DFT results

amorphous In-Zn oxide (In:Zn = 1:2), Zn atom (neighbours O at 1.95, 2.00, 2.04 and 2.10 Å; nearest metal Zn at 2.79 Å; 2.59 Å from the defect) at interstitial H (charge +1; as a hydroxyl; nearest metals Zn at 2.4 Å, Zn at 2.6 Å, Zn at 2.6 Å, Zn at 2.6 Å and Zn at 2.7 Å) by LAK ΔSCF on r2SCAN geometries (remark: not checked against measurements; a learned potential made the glass; the structure isn't a minimum in HSE06; without the cell's charged background, about 0.2 eV higher per unit of positive charge) -> Zn 2p chemical shift in binding energy, referenced to the average of all Zn sites in the defect-free film 0.50 eV
clean C54-TiSi2(001) surface, reaction HfI4 → HfI3* + I*, 1.57 nm² slab cell, gas phase at 10 Pa by transition-state theory on optB88-vdW//r2SCAN+rVV10 (remark: r2SCAN+rVV10 missed its lab check on sticking probabilities; other bonds change too; the product can fall back, so it assumes a further step that takes 1 s; the saddle may be that of another motion; the slab has a lower form) -> log10 of the site-normalised net rate (s⁻¹) at 150 °C, parallel reactions not considered -1.8, log10 of the site-normalised net rate (s⁻¹) at 250 °C, parallel reactions not considered -1.3, log10 of the site-normalised net rate (s⁻¹) at 350 °C, parallel reactions not considered -1.0, log10 of the site-normalised net rate (s⁻¹) at 450 °C, parallel reactions not considered -0.8
bare Mo(110), surface Mo atom (bonded to 10 Mo, and to C of the adsorbate; level with the adsorbate-free surface's top heavy atom; one of 2 alike) beside intact adsorbed pyridine, coverage 0.89 per nm² by RPBE ΔSCF on r2SCAN+rVV10 geometries (remark: its lab check passed, but had no case like this) -> Mo 3d5/2 core-level binding energy relative to E_F (calibrated against one experimental peak) 227.67 eV, Mo 3d5/2 BE shift from the substrate signal -0.23 eV
gas-phase dissociation InCl3(NCMe)⁺ → InCl2(NCMe) + Cl⁺, NCMe: acetonitrile by ωB97M-V//ωB97X-D3(BJ) (remark: not checked against measurements) -> fragmentation energy at 0 K 7.16 eV